First-principles data

- PbSe$_2$ in Pa$\bar{3}$, cubic, tellurium replacing selenium (Te$_{Se}$), sublattice concentration 1/16: DFT-r2SCAN substitution energy 0.22 eV
- Ga2Ge2O7 in C2/m: DFT-PBEsol mean electron effective mass 0.26 m_e
- Ba3SrTaNbO9 in P3m1: DFT-PBEsol (remark: doubtful: two programs disagree under PBEsol) mean electron effective mass 0.75 m_e
- NbNi in P4/mmm, tetragonal: DFT-PBEsol volume 13.8 Å³/atom
- NiAl$_8$ in I4/mmm, tetragonal, gallium replacing aluminum (Ga$_{Al}$) (next to 11 Al and 1 Ni), sublattice concentration 1/24: DFT-r2SCAN density of states within about 0.4 eV of the Fermi level 0.399 states/eV per atom
- ordered W$_{0.75}$Mo$_{0.25}$GeSi in P4mm, tetragonal, neutral molybdenum vacancy (V$_{Mo}$), 48-atom supercell: HISS density of states within about 0.4 eV of the Fermi level 0.130 states/eV per atom
- K2NaLiAg4I8 in P222: DFT-PBEsol hole mass (harmonic mean over directions) 0.509 m_e, median energy of the optical transitions 5.748 eV
- Hf5TiC6 in P-3m1: DFT-PBEsol density of states within about 0.4 eV of the Fermi level 0.153 states/eV per atom